a germanium vacancy (V_Ge) near the interface of SiO2 with (001)-oriented Si0.75Ge0.25 biaxially strained to match silicon (at a depth of 4.7 Å in the Si0.75Ge0.25 from interface 2, with 1 Ge + 3 Si as nearest neighbors) was studied in HISS (remark: one site in one model; a nearby site is lower; a lower state of another sort isn't counted; the defect moves or rebonds away from this site; not converged with the cell's size; the same calculation in HSE06 missed its lab check), where its transition level above valence band of Si0.75Ge0.25 (0/-1) equals 0.39 eV.